First-principles data

We ran optB88-vdW on the (0001) surface of quartz-type germanium oxide (5.7 Å film) and found that its surface energy per unit area is 1.8 J m⁻².
We ran r2SCAN meta-GGA on the (110) surface of tetragonal MoGeSi [I4mm] (4.6 Å film) and found that its surface energy per unit area is 2.0 J m⁻².
We ran r2SCAN meta-GGA on the (010) surface of orthorhombic WMo [Imma] (8.9 Å film) and found that its surface energy per unit area is 3.3 J m⁻².
We ran PET-OMat-S (machine-learned potential) on the (010) surface of orthorhombic Nb$_2$AsP [Imm2] (5.1 Å film) and found that its surface energy per unit area is 2.4 J m⁻².
When the (010) surface of orthorhombic Cs$_2$ZrPAs [Immm] (8.0 Å film) is calculated with RPBE (remark: doubtful: it includes the strain energy of another functional's geometry), the surface energy per unit area is 0.2 J m⁻².
When the (010) surface of alpha-tin(II) sulfide (6.0 Å film) is calculated with DFT (PBE), the surface energy per unit area is 0.4 J m⁻².
When the (001) surface of ZrSi2-type hafnium disilicide (9.1 Å film) is calculated with PW91 (remark: doubtful: it includes the strain energy of another functional's geometry), the surface energy per unit area is 1.5 J m⁻².
We ran rigid-ion Morse (force field) on the (001) surface of tetragonal dibarium stannate (Ba$_2$SnO$_4$) [I4/mmm] (20.2 Å film) and found that its surface energy per unit area is 0.6 J m⁻².
We ran PET-OMAD-S (machine-learned potential) on the (001) surface of PtPdTe4 [P21/c] (13.3 Å film) and found that its surface energy per unit area is 0.3 J m⁻².
When the (010) surface of orthorhombic W$_5$Mo [Cmmm] (6.8 Å film) is calculated with DFT-LDA (remark: doubtful: it includes the strain energy of another functional's geometry), the surface energy per unit area is 3.7 J m⁻².
We ran DFT (PBE) on the (110) surface of cubic caesium hexafluoronickelate(IV) (Cs$_2$NiF$_6$) [Fm$\bar{3}$m] (12.5 Å film) (remark: doubtful: it includes the strain energy of another functional's geometry) and found that its surface energy per unit area is 0.2 J m⁻².
As measured, KCl (Fm-3m) has a mean surface energy of 0.11 J/m² (298 K). We ran DFT (PBEsol) on the (110) surface of B2 muriate of potash [Pm$\bar{3}$m] (7.9 Å film) and found that its surface energy per unit area is 0.2 J m⁻².
When the (11$\bar{2}$0) surface of trigonal Cs$_2$PtC$_2$ [P$\bar{3}$m1] (8.6 Å film) is calculated with LAK (remark: doubtful: it includes the strain energy of another functional's geometry), the surface energy per unit area is 0.4 J m⁻².
When the (100) surface of orthorhombic CaMg [Cmmm] (3.9 Å film) is calculated with MEAM (force field), the surface energy per unit area is 0.6 J m⁻².
In experiments on CaF2 (fluorite, Fm-3m), the surface energy is 0.45 J/m² (controlled cleavage). When the (010) surface of orthorhombic calcium difluoride (7.3 Å film) is calculated with SevenNet-0+D3(BJ) (machine-learned potential), the surface energy per unit area is 0.8 J m⁻².
We ran PET-OMat-S (machine-learned potential) on the (11$\bar{2}$0) surface of trigonal ScInGaN$_3$ [P3m1] (9.5 Å film) and found that its surface energy per unit area is 1.6 J m⁻².